First-principles data

- monoclinic HfO$_2$($\bar{1}$11) hydroxylated to 2.3 OH/nm² at terminal sites and 2.3 OH/nm² at bridging sites, inhibitor layer of (dimethylamino)trimethylsilane (bound by SiMe3(NMe2) + H* → SiC3H9* + C2H7N), 1.31 nm² cell, 0.8 molecules per nm²: r2SCAN+rVV10 fraction of the surface shadowed by the molecules' van der Waals spheres 0.24, largest gap diameter 7.3 Å, mean thickness of the molecular layer, from the surface to each molecule's top atom 3.9 Å
- GaN(0001) with 0.75 ML OH + 0.25 ML H$_2$O on the surface Ga atoms, reaction O-H* + Ru(EtCp)2 → O-Ru(EtCp)* + EtCpH (Ru(EtCp)2 = bis(ethylcyclopentadienyl)ruthenium), 1.05 nm² cell: r2SCAN+rVV10 (remark: the polar slab has an unscreened field; the slab has a lower form) H–C separation at the saddle point for the bond that forms 1.09 Å, Ru–O separation at the saddle point for the bond that forms 2.41 Å, O–H separation at the saddle point for the bond that breaks 2.64 Å, smallest of the 5 scissile ruthenium–carbon bond distances at the transition state 2.17 Å, longest of the 5 scissile Ru–C bond lengths in the TS geometry 3.04 Å, lower bound on the imaginary frequency along the reaction coordinate at the transition state 29 cm-1
- Si$_{0.5}$Ge$_{0.5}$(100) surface with each dimer's Si bearing OH and its Ge bearing H, on alternate sides of the dimer row, reaction O-H* + MoF6 → O-MoF5* + HF, 1.22 nm² cell, gas at 10 Pa: transition-state theory on HSE06-D3(BJ)//r2SCAN+rVV10 (remark: r2SCAN+rVV10 missed its lab check on sticking probabilities; its electronic state is in doubt; one random arrangement of the alloy) log10(k$_{rev}$/s⁻¹) at 250 °C 4.8
- amorphous Ta$_2$O$_5$ with 4.7 OH per 100 Å² of surface, reaction C2H5O* + H2 → EtOH + H* at a full inhibitor layer of ethanol (bound by EtOH + OH* → C2H5O* + H2O; 4.7 per nm²), 1.27 nm² cell, gas at 10 Pa: transition-state theory on ωB97M-V//r2SCAN+rVV10 (remark: r2SCAN+rVV10 missed its lab check on layers' densities and losses; one patch of a glass that a learned potential made; the slab has a lower form; with estimated vibrations) Arrhenius activation energy for product desorption into the gas phase at 250 °C 0.64 eV, base-10 logarithm of the product desorption rate constant in s⁻¹ at 250 °C 11.7
- amorphous SiO$_2$ with 4.1 OH per 100 Å² of surface, reaction O-[C3H9Si]* + AlH3(NMe3) → O-AlH2(NMe3)* + [C3H9Si]H (AlH3(NMe3) = trihydrido(trimethylamine)aluminium) at a full inhibitor layer of (dimethylamino)trimethylsilane (bound by SiMe3(NMe2) + H* → SiC3H9* + C2H7N; 2.8 per nm²), less one molecule per cell,, 1.45 nm² cell, gas at 10 Pa: transition-state theory on optB88-vdW//r2SCAN+rVV10 (remark: not checked against measurements; from a constrained structure, not a true saddle; one patch of a glass that a learned potential made; the slab has a lower form; with estimated vibrations) decadic logarithm of the rate coefficient in s⁻¹ for reaction out of the adsorbed state at 250 °C 0.7
- wurtzite CoO(0001) with 5.7 bridging OH per nm² (a model of cobalt's native oxide), (1,3-cyclohexadiene)(p-cymene)ruthenium adsorbed, 1.40 nm² cell: transition-state theory on optB88-vdW//r2SCAN+rVV10 (remark: not checked against measurements; this method nearly closes the oxide's gap) Arrhenius desorption activation energy of the intact molecule at 250 °C 1.22 eV, log10 of the molecular desorption rate constant in s⁻¹ at 150 °C 4.2, log10 of the molecular desorption rate constant in s⁻¹ at 250 °C 7.0, log10 of the molecular desorption rate constant in s⁻¹ at 350 °C 8.9, log10 of the molecular desorption rate constant in s⁻¹ at 450 °C 10.2
- hydroxylated m-ZrO$_2$($\bar{1}$11) with 4.5 bridging OH/nm², reaction O-H* + Ru(EtCp)(dmpd) → O-Ru(EtCp)* + Hdmpd (Ru(EtCp)(dmpd) = (2,4-dimethylpentadienyl)(ethylcyclopentadienyl)ruthenium), 1.33 nm² cell: r2SCAN+rVV10 (remark: this method missed its lab check on barriers) E$_a$ from the adsorbed state 1.48 eV, ΔE‡ relative to the separated reactants 0.43 eV
- clean TiN(100) surface, full inhibitor layer of phenol (bound by phenol → C6H5O* + ½ H2), 1.78 nm² cell, 5.6 molecules per nm²: RPBE//r2SCAN+rVV10 (remark: r2SCAN+rVV10 missed its lab check on layers' densities and losses; its electronic state is in doubt) mean reaction energy, ΔE$_{rxn}$, per molecule 0.02 eV
- clean (111) surface of copper, reaction HfCp(NMe2)3 → C11H22HfN3* + H* (by C-H scission; HfCp(NMe2)3 = (cyclopentadienyl)tris(dimethylamido)hafnium) at a full inhibitor layer of thiophene (bound by thiophene → C4H3S* + ½ H2; 4.7 per nm²), less one molecule per cell,, 1.48 nm² cell: r2SCAN+rVV10 QTAIM charge of the reacting Cu atom at the transition state 0.06 e, QTAIM charge of the reacting C atom at the transition state 0.56 e, QTAIM charge of the reacting H atom at the transition state -0.23 e
- 2×1-reconstructed Ge(100) with both atoms of each dimer terminated by one H apiece, reaction Ge-H* + AsH3 → Ge-AsH2* + H2, 1.28 nm² cell, gas at 10 Pa: transition-state theory on r2SCAN+rVV10 (remark: this method missed its lab check on sticking probabilities; a lower path may exist) log₁₀ of the net reaction rate per surface site (s⁻¹) at 150 °C, side reactions ignored -17.8, log₁₀ of the net reaction rate per surface site (s⁻¹) at 250 °C, side reactions ignored -14.0, log₁₀ of the net reaction rate per surface site (s⁻¹) at 350 °C, side reactions ignored -11.4, log₁₀ of the net reaction rate per surface site (s⁻¹) at 450 °C, side reactions ignored -9.5
- clean (110) surface of tungsten, reaction Hf(NEtMe)4 → C12H31HfN4* + H* (by C-H scission; Hf(NEtMe)4 = tetrakis(ethylmethylamido)hafnium) at a full inhibitor layer of aniline (bound by aniline → C6H6N* + ½ H2; 2.7 per nm²), 1.48 nm² cell, gas at 10 Pa: transition-state theory on optB88-vdW//r2SCAN+rVV10 (remark: not checked against measurements; a product has no bond to the surface, and might desorb; assumes that the H is carried off; with estimated vibrations) log₁₀ of the net reaction rate per surface site (s⁻¹) at 150 °C, side reactions ignored -3.3, log₁₀ of the net reaction rate per surface site (s⁻¹) at 250 °C, side reactions ignored -4.1, log₁₀ of the net reaction rate per surface site (s⁻¹) at 350 °C, side reactions ignored -4.5
- clean (111) surface of rhodium, tricarbonyl(trimethylenemethane)ruthenium adsorbed, 0.99 nm² cell: transition-state theory on r2SCAN+rVV10 (remark: r2SCAN+rVV10's magnetism here may be an artefact) Arrhenius desorption activation energy of the intact molecule at 250 °C 3.33 eV, lg(A/s⁻¹) for desorption of the undissociated molecule, T = 250 °C 19.3, log10 of the molecular desorption rate constant in s⁻¹ at 150 °C -20.4, log10 of the molecular desorption rate constant in s⁻¹ at 250 °C -12.8, log10 of the molecular desorption rate constant in s⁻¹ at 350 °C -7.7, log10 of the molecular desorption rate constant in s⁻¹ at 450 °C -4.0
- clean (111) surface of platinum, reaction Ru(EtCp)(dmpd) → C14H19Ru* + H* (by C-H scission; Ru(EtCp)(dmpd) = (2,4-dimethylpentadienyl)(ethylcyclopentadienyl)ruthenium), 1.07 nm² cell, gas at 10 Pa: transition-state theory on optB88-vdW//r2SCAN+rVV10 (remark: r2SCAN+rVV10 missed its lab check on sticking probabilities; a higher saddle may lie on the way; crowded by its periodic images; its electronic state is in doubt) log10(k$_{rev}$/s⁻¹) at 250 °C 6.1, log10 of the reactive sticking coefficient at 250 °C 0.0
- θ-phase TaN(0001) capped by one monolayer of NH in the next N positions, tetrakis(dimethylamido)hafnium adsorbed, 0.89 nm² cell: RPBE//r2SCAN+rVV10 (remark: not checked against measurements; a structure isn't fully relaxed; its electronic state is in doubt) energy of molecular adsorption, with negative values meaning bound 0.79 eV
- bare WC(0001), ending in W versus amorphous Si3N4 with 4.3 NH2 and 4.3 NH per nm², initial uptake of MoF6 with no inhibitor, precursor at 10 Pa: transition-state theory on r2SCAN+rVV10 (no better than guessing on published processes) (remark: this method missed its lab check on sticking probabilities; first steps on ideal surfaces, not a film's selectivity; one patch of a glass that a learned potential made; the slab has a lower form; this approach missed its lab check on selectivity; uptake on WC(0001) may be too high) log10 of the uptake rate on WC(0001) over that on Si$_3$N$_4$ at 250 °C 0.2, log10 of the uptake rate on WC(0001) over that on Si$_3$N$_4$ at 400 °C 1.0, log10 of the uptake rate on WC(0001) over that on Si$_3$N$_4$ at 550 °C 1.7
- Ru(0001) at full monolayer H* coverage on fcc sites, bis(cyclopentadienyl)ruthenium adsorbed, 1.01 nm² cell, gas at 10 Pa: transition-state theory on r2SCAN+rVV10 (remark: not checked against measurements; another reaction may be faster) log10 of the equilibrium fractional coverage of the molecular (non-dissociated) precursor state at 250 °C, ignoring its reactions -6.7
- amorphous Al2O3 with 7.2 OH per nm², carrying the product of O-H* + MoCp2H2 → O-MoH2(C5H5)* + CpH, reaction MoH2(C5H5)* + H2 → MoH3(C5H5)* + H* (with that H on an atom that held the fragment), 1.11 nm² cell, gas at 10 Pa: transition-state theory on rev-vdW-DF2//r2SCAN+rVV10 (remark: not checked against measurements; one patch of a glass that a learned potential made; the slab has a lower form) Arrhenius parameter E$_a$ for the rate constant from the adsorbed state at 250 °C 1.11 eV, decadic logarithm of the rate coefficient in s⁻¹ for reaction out of the adsorbed state at 250 °C -0.5, log10(k$_{rev}$/s⁻¹) at 250 °C 9.5, log10 of forward reaction events per site per second at 250 °C, disregarding the reverse reaction -7.9
- hexagonal-phase La$_2$O$_3$(0001) hydroxylated to 10.0 OH groups/nm², MoCl5 adsorbed on a full inhibitor layer of butanethiol (bound by BuSH + OH* → C4H9S* + H2O; 5.8 per nm²), 1.20 nm² cell: optB88-vdW//r2SCAN+rVV10 (remark: not checked against measurements; the slab has a lower form; the surface has many forms, and lower ones may exist) energy of molecular adsorption, with negative values meaning bound -0.66 eV
- (0001) surface of β-Si$_3$N$_4$ bearing 6.0 chlorine atoms and 6.0 NH groups per square nanometer, reaction HfCl4 → HfCl4 (which only trades Cl with the surface, and is left with no bond to it), 1.50 nm² cell: r2SCAN+rVV10 Cl–Si separation at the saddle point for the bond that forms 3.17 Å, Si–Cl separation at the saddle point for the bond that breaks 2.88 Å, lower bound on the imaginary frequency along the reaction coordinate at the transition state 99 cm-1, ΔZPE‡ relative to the separated reactants 0.00 eV
- bare C54-phase TiSi$_2$(001), HfCl4 adsorbed on a full inhibitor layer of pyridine (bound by pyridine → C5H4N* + H*; 3.8 per nm²), less one molecule per cell,, 1.57 nm² cell: rev-vdW-DF2//r2SCAN+rVV10 (remark: not checked against measurements; includes a rearrangement of the surface; the slab has a lower form) energy of molecular adsorption, with negative values meaning bound -2.00 eV
- clean (110) surface of molybdenum, H2 adsorbed on a full inhibitor layer of pyridine (bound by pyridine → C5H4N* + ½ H2; 4.6 per nm²), 1.54 nm² cell: optB88-vdW//r2SCAN+rVV10 (remark: r2SCAN+rVV10 missed its lab check on layers' densities and losses) energy of molecular adsorption, with negative values meaning bound -0.09 eV
- bare TiC(100), reaction Ru(EtCp)2 → C14H17Ru* + H* (by C-H scission; Ru(EtCp)2 = bis(ethylcyclopentadienyl)ruthenium), 1.21 nm² cell, gas at 10 Pa: transition-state theory on rev-vdW-DF2//r2SCAN+rVV10 (remark: this method missed its lab check on sticking probabilities; crowded by its periodic images; with estimated vibrations) decadic logarithm of the rate coefficient in s⁻¹ for reaction out of the adsorbed state at 250 °C 4.1
- disordered RuO2 layer on Ru(0001), with 3.8 OH per nm² (a model of ruthenium's native oxide), reaction O-H* + MoO2Br2 → O-MoOBr2(OH)*, 1.57 nm² cell: optB88-vdW//r2SCAN+rVV10 (remark: r2SCAN+rVV10 missed its lab check on barriers; a structure isn't fully relaxed; its electronic state is in doubt; one patch of a glass that a learned potential made; other bonds change too) ΔE‡ relative to the separated reactants -0.92 eV
- amorphous MoO$_3$ with 4.1 OH/nm² (model of the native oxide on Mo), reaction Ru(EtCp)2 → C14H17Ru* + H* (by C-H scission; Ru(EtCp)2 = bis(ethylcyclopentadienyl)ruthenium) at a full inhibitor layer of pyridine (bound by pyridine → C5H4N* + H*; 2.0 per nm²), less one molecule per cell,, 1.46 nm² cell: r2SCAN+rVV10 (remark: not checked against measurements; an unconfirmed saddle; its electronic state is in doubt; one patch of a glass that a learned potential made) ΔE‡ relative to the separated reactants 1.22 eV, E$_a$ from the adsorbed state 2.20 eV, TS energy on the inhibited surface relative to that on the uninhibited surface, each at its best site 1.16 eV
- (2×1)-reconstructed Si(100) with each dimer capped by one NH$_2$ and one H (NH$_2$ groups all on the same side of the row), reaction Si-H* + Ru(tmm)(CO)3 → Si-Ru(CO)3(tmm·H)* (Ru(tmm)(CO)3 = tricarbonyl(trimethylenemethane)ruthenium) at a full inhibitor layer of butanethiol (bound by BuSH + NH2* → C4H9S* + NH3; 3.4 per nm²), less one molecule per cell,, 1.18 nm² cell, gas at 10 Pa: transition-state theory on rev-vdW-DF2//r2SCAN+rVV10 (remark: not checked against measurements; its electronic state is in doubt; the product can fall back, so it assumes a further step that takes 1 s; with estimated vibrations) log₁₀ of the net reaction rate per surface site (s⁻¹) at 150 °C, side reactions ignored -15.1, log₁₀ of the net reaction rate per surface site (s⁻¹) at 250 °C, side reactions ignored -14.3, log₁₀ of the net reaction rate per surface site (s⁻¹) at 350 °C, side reactions ignored -14.3
- hydroxylated rutile SnO$_2$(110), with 4.7 terminal OH and 4.7 bridging OH per nm², tricarbonyl(2,3-dimethylbutadiene)ruthenium adsorbed, 1.29 nm² cell: transition-state theory on HSE06-D3(BJ)//r2SCAN+rVV10 (remark: not checked against measurements; sensitive to the slab's thickness) Arrhenius desorption activation energy of the intact molecule at 250 °C 0.60 eV, log10 of the molecular desorption rate constant in s⁻¹ at 150 °C 10.5, log10 of the molecular desorption rate constant in s⁻¹ at 250 °C 11.9, log10 of the molecular desorption rate constant in s⁻¹ at 350 °C 12.8
- hydroxylated (0001) face of hexagonal wurtzite ZnO with OH in bridging positions at 5.6 groups per nm², reaction HfCl4 → HfCl3* + Cl* at a full inhibitor layer of (dimethylamino)trimethylsilane (bound by SiMe3(NMe2) + H* → SiC3H9* + C2H7N; 2.8 per nm²), less one molecule per cell,, 1.44 nm² cell, gas at 10 Pa: transition-state theory on HSE06-D3(BJ)//r2SCAN+rVV10 (remark: not checked against measurements; the polar slab has an unscreened field; with estimated vibrations) decadic logarithm of the rate coefficient in s⁻¹ for reaction out of the adsorbed state at 250 °C 7.1
- bare CoSi$_2$(111) slab with a Si-Co-Si top trilayer, reaction Hf(NMe2)4 → Hf(NMe2)3* + NMe2* (Hf(NMe2)4 = tetrakis(dimethylamido)hafnium) at a full inhibitor layer of (dimethylamino)trimethylsilane (bound by SiMe3(NMe2) → SiC5H14N* + H*; 2.7 per nm²), 1.10 nm² cell, gas at 10 Pa: transition-state theory on r2SCAN+rVV10 (remark: not checked against measurements; a surface atom is drawn up, over an unknown barrier; from a constrained structure, not a true saddle; the final products' energy is unknown; with estimated vibrations) log₁₀ of the net reaction rate per surface site (s⁻¹) at 150 °C, side reactions ignored -46.8, log₁₀ of the net reaction rate per surface site (s⁻¹) at 250 °C, side reactions ignored -39.4, log₁₀ of the net reaction rate per surface site (s⁻¹) at 350 °C, side reactions ignored -34.3
- H-passivated 4H-SiC(0001) with one H atom per top-layer Si, reaction Si-H* + Hf(MeCp)2Me(OMe) → Si-Hf(MeCp)2(OMe)* + CH4 (Hf(MeCp)2Me(OMe) = methoxo(methyl)bis(methylcyclopentadienyl)hafnium), 0.98 nm² cell, gas at 10 Pa: transition-state theory on r2SCAN+rVV10 (remark: not checked against measurements; on the hexagonally stacked one of this polytype's two terraces) Arrhenius activation energy for product desorption into the gas phase at 250 °C 0.08 eV, log10 A (s⁻¹) for desorption of the gaseous product at 250 °C 13.7, base-10 logarithm of the product desorption rate constant in s⁻¹ at 250 °C 13.0